{"compound": "Si₃Ge:In (P-4m2, [In] = 2.5×10²⁰ cm⁻³, 2.08% of Ge sites)", "system": "ordered alloy, periodic array of neutral dopants, at the undoped r2SCAN lattice, no spin-orbit coupling", "method": "LAK on r²SCAN geometries", "remark": "the same calculation in HSE06 missed its lab check", "conductivity effective mass of the undoped host with the same number of holes in the rigid-band model [m_e]": 0.331, "ħω_p (unscreened, undoped host in the RBA, equal hole density) [eV]": 1.02}
{"compound": "the aqueous cleavage of the Si-N bond of Si(NH2)2(OH)-NHSiH3 (a cluster model of silicon nitride) by NH3", "system": "3 further explicit waters, etchant at 1 mol/L, associative path", "method": "PBE0-D3(BJ)/SMD//B3LYP-D4", "remark": "this method missed its lab check; the change with temperature is unreliable; ωB97M-V's Si-N barriers are far below those from measured etch rates", "base-10 logarithm of the per-bond Eyring rate in s⁻¹ at 80 °C and an etchant concentration of 1 mol L⁻¹": -1.2}
{"compound": "one Au atom on free-standing graphene with a single C vacancy, at 4% biaxial tension", "method": "HSE06+rVV10 on r²SCAN+rVV10 geometries", "remark": "not checked against measurements; leaving the opening costs more", "cross-layer diffusion barrier starting at the landing site [eV]": 1.14}
{"compound": "adsorbate-free W(110)", "system": "surface W atom (bonded to 10 W, and to 2 C of the adsorbate; 0.1 Å above the adsorbate-free surface's top heavy atom) beside intact adsorbed Ru(EtCp)2, coverage 0.88 per nm²", "method": "PBEsol ΔSCF on r²SCAN+rVV10 geometries", "remark": "its lab check passed, but had no case like this; partly dissociated, with a bond stretched by over 18%", "EB(W 4f7/2) (EF = 0, calibrated to one experimental line) [eV]": 31.28, "W 4f7/2 BE shift from the substrate signal [eV]": -0.11}
{"compound": "amorphous In-Ga-Zn oxide (In:Ga:Zn = 2:1:2)", "system": "In atom (neighbours O at 2.07, 2.19, 2.26 and 2.61 Å; nearest metal Zn at 2.89 Å; 2.74 Å from the defect) with the most spin in its sphere at an O vacancy holding one H (charge 0; as H on metal; the missing O was bonded to 1 In, 1 Ga and 1 Zn; nearest metals Ga at 1.8 Å, Zn at 1.9 Å, In at 2.7 Å, Zn at 3.0 Å and Zn at 3.3 Å)", "method": "r2SCAN", "remark": "a learned potential made the glass; it may ionize in a larger cell; this form is never the stable one in HSE06", "s-orbital spin population in the atom's PAW sphere [electrons]": 0.203, "p-electron spin moment of the atom within its PAW sphere [electrons]": 0.079, "spin-up minus spin-down d occupation in the atom's PAW sphere [electrons]": -0.001}
{"compound": "the gas-phase dissociative electron attachment e⁻ + Htfac → CH3C(O)CHCCF3⁻ + OH", "system": "parent molecule: trifluoroacetylacetone (enol)", "method": "B2GP-PLYP-D3(BJ)//ωB97X-D3(BJ)", "remark": "not checked against measurements", "thermodynamic threshold energy at 0 K [eV]": 2.50}
{"compound": "a-InGaZnO₄ (6.9 OH/nm²)", "system": "surface O atom (bonded to H, and to C of the adsorbate; donating an H bond to O; 1.2 Å above the adsorbate-free surface's top heavy atom) beside reacted CO2 (turned into CHO3 (with OH from the slab, on In and Zn)), coverage 0.86 per nm²", "method": "r²SCAN+rVV10", "remark": "one small patch, and a learned potential made the glass; the surface is metastable, as it has a lower form; other products may be lower", "d_O-H [angstrom]": 1.01, "O(surface)-C(adsorbate) bond distance [angstrom]": 1.31, "H···O distance as donor D in D–H···O [angstrom]": 1.59}
{"compound": "Y-doped, O-deficient tetragonal HfO₂ (P42/nmc) with Y on 6.25% of cation sites and compensating vacancies on 1.56% of O sites", "system": "clamped to the polar phase's (001) plane at -2% biaxial strain, in its own lowest orientation, one quasi-random Hf30Y2O63 cell", "method": "r2SCAN", "remark": "not checked against measurements", "average ion-clamped dielectric constant ε∞": 4.70}
{"compound": "clean monoclinic HfO₂(1̄11) surface", "system": "S atom (in C2H5S; bonded to C, and to Hf of the surface; accepting an H bond from O) of reacted EtSH (split into C2H5S (on Hf) and H (on O)), coverage 0.76 per nm²", "method": "r²SCAN ΔSCF on r²SCAN+rVV10 geometries", "remark": "not checked against measurements; other products may be lower", "ΔEB(S 2p3/2) relative to S bound to H and C in C₂H₅SH(g) [eV]": -2.70, "initial-state part of the S 2p3/2 shift (relative to S bonded to H and C in gaseous EtSH) [eV]": -0.49, "final-state (screening) part of the S 2p3/2 shift (relative to S bonded to H and C in gaseous EtSH) [eV]": -2.21}
{"compound": "gas-phase oxidative addition Pt(acac)2 + SiH4 → PtH(SiH3)(acac)2", "system": "acac: acetylacetonate", "method": "ωB97X-D3(BJ)", "ΔrS(298 K, 1 bar) [J/(mol K)]": -118.4, "ZPE contribution to the enthalpy of reaction [kJ/mol]": 7.0}
{"compound": "SiMe3Cl adsorbed on bare Si(100), with buckled dimers (p(2×2))", "system": "coverage 0.85 per nm², intact", "method": "rev-vdW-DF2//r²SCAN+rVV10", "remark": "the same calculation in r2SCAN+rVV10 missed its lab check; at best metastable, as a reacted form is lower in r2SCAN+rVV10", "adsorption energy, negative when adsorption is favourable [eV]": -0.65}
{"compound": "gas-phase reaction WCp2H2 → WCp2H + H", "method": "a collision-limit estimate on ωB97M-V//PBE0-D3(BJ)", "remark": "not checked against measurements", "upper limit of log10 k∞ (k∞ in s⁻¹) at 200 °C": -16.5, "upper limit of log10 k∞ (k∞ in s⁻¹) at 300 °C": -10.7, "upper limit of log10 k∞ (k∞ in s⁻¹) at 400 °C": -6.5}
{"compound": "reaction tmm* + O* → CH2C(CH)CH2* + OH* on Mo(111)", "system": "tmm: trimethylenemethane", "method": "optB88-vdW//rev-vdW-DF2", "remark": "the same calculation in rev-vdW-DF2 missed its lab check", "ETS − EIS, with the reactants adsorbed separately as the initial state [eV]": 1.26}
{"compound": "a-InGaZnO (In:Ga:Zn = 1:4:1)", "system": "Zn atom (bonded to 4 O; to 5 O without the defect; 3.74 Å from the defect) at interstitial H (charge -1; as a hydroxyl; nearest metals Ga at 2.4 Å, Ga at 2.4 Å, Ga at 2.5 Å, In at 2.7 Å and In at 2.9 Å)", "method": "r2SCAN", "remark": "not checked against measurements; a learned potential made the glass; metals trap two of the electrons, and in HSE06 such forms are almost never as stable as charge +1; includes a lasting rearrangement of the glass; without the cell's charged background, about 0.2 eV higher per unit of positive charge; with the core hole its sign may differ", "initial-state Zn 1s binding energy relative to the average for zinc in the defect-free film [eV]": 0.04, "Zn 1s binding energy shift in the initial-state approximation, relative to the same atom without the defect [eV]": -0.04}
{"compound": "amorphous Si3N4 with 4.3 NH2 and 4.3 NH per nm²", "system": "reaction [CH3O3S]* + HfCp(NMe2)3 → NMe2* + [CH3O3S]Hf(C5H5)(NMe2)2 (HfCp(NMe2)3 = (cyclopentadienyl)tris(dimethylamido)hafnium) at a full inhibitor layer of methanesulfonic acid (bound by MeSO3H + NH2* → CH3SO3* + NH3; 3.4 per nm²), 1.16 nm² cell", "method": "ωB97M-V//r²SCAN+rVV10", "remark": "not checked against measurements; from a constrained structure, not a true saddle; its edge-sharing tetrahedra may be unusually reactive; one patch of a glass that a learned potential made; the slab has a lower form", "apparent activation energy relative to the separated reactants [eV]": 3.07, "ΔE‡ (from the adsorbed state) [eV]": 3.99}
{"compound": "Ge:Ga (Fd-3m, [Ga] = 8.1×10²⁰ cm⁻³, 1.85% of Ge sites)", "system": "periodic array of neutral dopants, at the undoped r2SCAN lattice, no spin-orbit coupling, conduction band edge taken at L", "method": "TASK on r²SCAN geometries", "remark": "the same calculation in HSE06 missed its lab check", "absorption-edge blueshift for the pristine host with as many holes and a uniform compensating background [eV]": 0.745, "hole optical effective mass (undoped host, same hole concentration, jellium background) [m_e]": 0.275, "unscreened free-carrier plasma energy of the dopant-free host under p-type jellium doping to the same carrier concentration [eV]": 2.02}
{"compound": "reaction B2* → 2 B* on Ni-terminated δ-Ni2Si(100) (axes b < a < c)", "method": "harmonic transition-state theory on rev-vdW-DF2", "remark": "this method missed its lab check on barriers; the saddle has no imaginary mode on a rigid slab; the surface itself rearranges; a lower minimum than the products' lies just after the saddle", "log10(k_rev/s⁻¹) at 300 °C, per site at unit coverages": 11.6}
{"compound": "thermal Ir ALD process (precursor: Ir(C2H4)2(C5H5), reactant: N₂O, substrate: Ir(111))", "system": "doses: 10 Pa for 2 s then 100 Pa for 10 s, with 5 s purges", "method": "a mean-field microkinetic model on optB88-vdW//rev-vdW-DF2 (worse than guessing on published processes)", "remark": "this model missed its lab check; the model has no sink for the precursor's carbon, so any that stays limits growth; self-limited growth; the outcome rests on a by-product's vapour pressure, which is very unsure", "net Ir gain per ALD cycle at a substrate temperature of 400 °C [atoms/nm²]": 0.86}
{"compound": "a-Al₂O₃ dielectric layer contacted on both sides by TaN(001)", "system": "interface 1", "method": "PBEsol", "remark": "one small model of the interface; the same calculation in HSE06 failed its lab check on electron barriers", "energy separation of the Fermi level above the oxide valence band maximum [eV]": 3.54}
{"compound": "vacuum-separated ZrO₂ (101) slab containing 12 cation planes and constructed from the non-centrosymmetric orthorhombic structure (space group Pca2_1)", "system": "polar axis c, 1×2 cell, with 1 × (O²⁻ added on the positive face and O²⁻ taken off on the negative face) per 74 Å² cell", "method": "LDA on r²SCAN+rVV10 geometries", "remark": "not checked against measurements", "E_surf (mean of both faces) [J m-2]": 1.86, "energy above the bulk monoclinic (P21/c) polymorph [meV per cation]": 399.8, "parent bulk phase energy with the monoclinic (P21/c) bulk set to zero [meV per cation]": 40.1, "electron potential energy in vacuum outside the positive polar surface minus that outside the negative one [eV]": 0.51}
{"compound": "gas-phase reaction Zn(guan)2 → Zn(guan) + guan", "system": "guan: N,N'-diisopropyl-2-dimethylamidoguanidinato", "method": "ωB97M-V//PBE0-D3(BJ)", "remark": "not checked against measurements", "bond dissociation enthalpy at 298 K [kJ/mol]": 381.2, "free energy change ΔG for the reaction at 298 K, 1 bar [kJ/mol]": 314, "free energy change ΔG for the reaction at 500 K, 1 bar [kJ/mol]": 266, "free energy change ΔG for the reaction at 700 K, 1 bar [kJ/mol]": 218}
{"compound": "the gas-phase dissociative ionization e⁻ + MoBr2(CO)4 → MoBr2(CO)3 + CO⁺ + 2 e⁻", "method": "r²SCAN-D4//ωB97X-D3(BJ)", "remark": "not checked against measurements; a ground state's spin is unsure", "thermodynamic threshold energy at 0 K [eV]": 14.91}
{"compound": "the (11-21)[1-100] symmetric tilt grain boundary in AlB2-type TiB2", "method": "r2SCAN", "shortest boron-boron distance [angstrom]": 1.70, "minimum B-Ti distance [angstrom]": 2.29, "shortest titanium-titanium distance [angstrom]": 2.97}
{"compound": "a 4-atom Mo cluster on Cu(111)", "system": "lowest heaped or upright form", "method": "r²SCAN+rVV10", "shortest intracluster Mo–Mo distance [angstrom]": 2.09, "shortest adsorbate–Cu(surface) distance [angstrom]": 2.54, "net Bader charge of the cluster [e]": 0.89, "total Hirshfeld spin moment of the cluster [μB]": 0.4, "cluster–support adhesion energy, E_adh (gas-phase cluster fixed in the adsorbed geometry as reference, positive for binding) [eV]": 7.31}
{"compound": "AlMe2Cl adsorbed on a free sheet of graphene", "system": "coverage 0.77 per nm², intact", "method": "RPBE-D3//r²SCAN+rVV10", "remark": "not checked against measurements", "adsorption energy referenced to half a gas-phase [AlMe2Cl]2 molecule [eV]": 0.10}
{"compound": "isolated Rb⁰–Mo⁰ atom pair", "system": "lowest electronic state found, head-on collision, by centre-of-mass energy", "method": "scalar-relativistic CCSD(T)", "remark": "not checked against measurements; less sure, as one determinant describes the pair poorly", "closest-approach distance at 1 eV [angstrom]": 2.369, "closest-approach distance at 3 eV [angstrom]": 2.095}
{"compound": "one Sn-for-Al substitution 1.1 Å deep in Al₃Ti(110) with Al termination", "method": "RPBE on rescaled rev-vdW-DF2 geometries", "remark": "the same calculation in rev-vdW-DF2 missed its lab check on pure metals", "energy change on replacing one aluminum atom with tin (source: solid α-tin, sink: solid aluminum) [eV]": 0.18, "solute segregation energy (zero at the corresponding site 4.0 Å deep, negative where this site is more stable) [eV]": -0.49}
{"compound": "gas-phase reaction IrCl(cod) → IrCl + cod", "system": "cod: 1,5-cyclooctadiene", "method": "PBE0-D3(BJ)", "remark": "not checked against measurements; spin-orbit coupling is treated only roughly", "bond dissociation enthalpy at 298 K [kJ/mol]": 435.8, "ΔS_rxn at 298 K and 1 bar [J/(mol K)]": 191}
{"compound": "reaction HI* + O* → OH* + I* on Ni/Si-terminated NiSi(010) (axes b < a < c)", "method": "harmonic transition-state theory on rev-vdW-DF2", "remark": "this method missed its lab check on barriers", "log10(k_rev/s⁻¹) at 300 °C, per site at unit coverages": 2.9}
{"compound": "gas-phase dissociative ionization e⁻ + PdMe2 → PdMe + CH3⁺ + 2 e⁻", "method": "PBE0-D3(BJ)//ωB97X-D3(BJ)", "remark": "not checked against measurements", "thermodynamic threshold energy at 0 K [eV]": 12.08}
{"compound": "a-InGaZnO (In:Ga:Zn = 1:2:1)", "system": "O atom (bonded to 1 In and 2 Ga; 2.89 Å from the defect) at an O vacancy (charge +2; the missing O was bonded to 2 Ga and 1 Zn; nearest metals Zn at 2.2 Å, Ga at 2.3 Å, Ga at 2.3 Å, Ga at 3.0 Å and Ga at 3.2 Å)", "method": "r2SCAN", "remark": "such values missed their lab check; a learned potential made the glass", "¹⁷O quadrupole coupling C_Q (eQV_zz/h) [MHz]": 6.47, "quadrupole asymmetry parameter η": 0.24}
{"compound": "a-InGaZnO (In:Ga:Zn = 2:3:1)", "system": "H atom (no metal; nearest O at 2.27 and 2.44 Å; H at 0.748 Å) at an O vacancy holding two H (charge +1; as H2; the missing O was bonded to 1 In, 2 Ga and 1 Zn; nearest metals Ga at 2.1 Å, Ga at 2.3 Å, In at 2.4 Å, Zn at 2.8 Å and Ga at 3.4 Å)", "method": "HSE06 on r²SCAN geometries", "remark": "a learned potential made the glass; this form is never the stable one in HSE06", "s-orbital spin population in the atom's PAW sphere [electrons]": 0.005}